| crystal | space group | system | method | remark | result |
|---|---|---|---|---|---|
| the reaction CH3OH* → CH2OH* + H* on Ru(10-15) precovered with 1.2 chd per nm² | - | 1.69 nm² cell, chd: 1,3-cyclohexadiene | harmonic transition-state theory on optB88-vdW//rev-vdW-DF2 | the same calculation in rev-vdW-DF2 missed its lab check on clean surfaces' barriers | log10 of the forward rate constant in s⁻¹ (200 °C) 6.4; log10 of the forward rate constant in s⁻¹ (300 °C) 7.4; log10 of the forward rate constant in s⁻¹ (400 °C) 8.1; log10 of the backward rate constant in s⁻¹ (300 °C, per site at unit coverages) 4.7 |
| NiAl | Pm-3m | free-standing 5.06 nm thick (110) film, 25 atomic layers | r2SCAN meta-GGA | not checked against measurements | excess energy over the bulk crystal (0 K) 0.052 eV/atom; excess energy per nominal surface area (0 K) 1.78 J/m² |
| unpassivated germanium (100) in the p(2×2) tilted-dimer structure | - | O atom (bonded to C; O-C 1.14 Å; one of 5 alike) of intact adsorbed dicobalt hexacarbonyl tert-butylacetylene, surface concentration Γ = 0.78 nm⁻² | PBEsol ΔSCF on r²SCAN+rVV10 geometries | not checked against measurements; partly dissociated, with a bond stretched by over 18%; less sure, as electrons probably drifted into a level that the hole pulls down | core-level O 1s binding-energy shift (relative to O bonded to C in gaseous CCTBA) -1.34 eV |
| InAs (F-43m) at a substitutional Mn doping level of 5.6×10²⁰ cm⁻³ (In-site dopant fraction x = 3.12%) | - | without spin-orbit coupling, r2SCAN+rVV10 cell size and shape kept as before doping, periodically spaced neutral dopants | TASK on r²SCAN geometries | not checked against measurements | Fermi level below the valence band edge (undoped host with as many holes in rigid bands) 0.188 eV; density of states at the Fermi level (undoped host with as many holes in rigid bands) 4.5e+21 per eV per cm³ |